gas-phase reaction HfCl(OH)3 → Hf(OH)3 + Cl by ωB97M(2)//PBE0-D3(BJ) (remark: not checked against measurements) → bond dissociation enthalpy at 298 K 512.6 kJ mol⁻¹
gas-phase reaction RuO3 → RuO2 + O by ωB97M-V//PBE0-D3(BJ) (remark: not checked against measurements; unsure, as CCSD(T) disagrees) → bond dissociation enthalpy at 298 K 377.0 kJ mol⁻¹, Gibbs free energy change of the reaction at 298 K and 1 bar 335 kJ mol⁻¹, Gibbs free energy change of the reaction at 500 K and 1 bar 306 kJ mol⁻¹, Gibbs free energy change of the reaction at 700 K and 1 bar 277 kJ mol⁻¹
the gas-phase reaction Hf(vinyl)4 → Hf(vinyl)3 + vinyl by CCSD(T)//PBE0-D3(BJ) (remark: not checked against measurements) → bond dissociation enthalpy at 298 K 347.8 kJ mol⁻¹
the gas-phase reaction SiH2Et2 → SiH2Et + Et by ωB97M-V//PBE0-D3(BJ) → bond dissociation enthalpy at 298 K 364.5 kJ mol⁻¹, Gibbs free energy change of the reaction at 298 K and 1 bar 306 kJ mol⁻¹, Gibbs free energy change of the reaction at 500 K and 1 bar 265 kJ mol⁻¹, Gibbs free energy change of the reaction at 700 K and 1 bar 225 kJ mol⁻¹
gas-phase reaction MoCl4(NCMe)2 → MoCl4(NCMe) + MeCN, NCMe: acetonitrile by ωB97M(2)//PBE0-D3(BJ) (remark: this method missed its lab check) → bond dissociation enthalpy at 298 K 51.7 kJ mol⁻¹
the gas-phase reaction WCl(NH2)5 → W(NH2)5 + Cl by CCSD(T)//PBE0-D3(BJ) → bond dissociation enthalpy at 298 K 266.7 kJ mol⁻¹
gas-phase reaction TeCl(hmds) → TeCl + hmds, hmds: bis(trimethylsilyl)amido by CCSD(T)//PBE0-D3(BJ) (remark: not checked against measurements; spin-orbit coupling is treated only roughly) → bond dissociation enthalpy at 298 K 264.3 kJ mol⁻¹
gas-phase reaction Zr(nBu)(NMe2)3 → Zr(NMe2)3 + nBu by ωB97M-V//PBE0-D3(BJ) (remark: not checked against measurements) → bond dissociation enthalpy at 298 K 296.3 kJ mol⁻¹, Gibbs free energy change of the reaction at 298 K and 1 bar 238 kJ mol⁻¹, Gibbs free energy change of the reaction at 500 K and 1 bar 196 kJ mol⁻¹, Gibbs free energy change of the reaction at 700 K and 1 bar 155 kJ mol⁻¹
gas-phase reaction AsEtCl2 → AsCl2 + Et by ωB97M(2)//PBE0-D3(BJ) → bond dissociation enthalpy at 298 K 263.3 kJ mol⁻¹
gas-phase reaction AuMe(C2Me2) → AuMe + butyne, C2Me2: 2-butyne, butyne: 2-butyne by ωB97M(2)//PBE0-D3(BJ) (remark: this method missed its lab check) → bond dissociation enthalpy at 298 K 124.5 kJ mol⁻¹
the gas-phase reaction Nb(vinyl)F4 → NbF4 + vinyl by CCSD(T)//PBE0-D3(BJ) (remark: not checked against measurements) → bond dissociation enthalpy at 298 K 269.6 kJ mol⁻¹
gas-phase reaction GaMe2(CH2Ph) → GaMe2 + CH2Ph by CCSD(T)//PBE0-D3(BJ) (remark: not checked against measurements) → bond dissociation enthalpy at 298 K 272.1 kJ mol⁻¹
gas-phase reaction Si(SiH3)F3 → Si(SiH3)F2 + F by ωB97M-V//PBE0-D3(BJ) → bond dissociation enthalpy at 298 K 662.4 kJ mol⁻¹, Gibbs free energy change of the reaction at 298 K and 1 bar 616 kJ mol⁻¹, Gibbs free energy change of the reaction at 500 K and 1 bar 584 kJ mol⁻¹, Gibbs free energy change of the reaction at 700 K and 1 bar 552 kJ mol⁻¹
gas-phase reaction SiI(OMe)3 → SiI(OMe)2 + OMe by ωB97M-V//PBE0-D3(BJ) (remark: not checked against measurements) → bond dissociation enthalpy at 298 K 496.4 kJ mol⁻¹, Gibbs free energy change of the reaction at 298 K and 1 bar 440 kJ mol⁻¹, Gibbs free energy change of the reaction at 500 K and 1 bar 401 kJ mol⁻¹, Gibbs free energy change of the reaction at 700 K and 1 bar 363 kJ mol⁻¹
the gas-phase reaction Mo(NtBu)2Br2 → Mo(NtBu)2Br + Br by PBE0-D3(BJ) → bond dissociation enthalpy at 298 K 351.7 kJ mol⁻¹, ΔS(298 K, 1 bar) for the reaction 151 J/(mol K)
gas-phase reaction ZrEt(OMe)3 → Zr(OMe)3 + Et by CCSD(T)//PBE0-D3(BJ) (remark: not checked against measurements) → bond dissociation enthalpy at 298 K 275.0 kJ mol⁻¹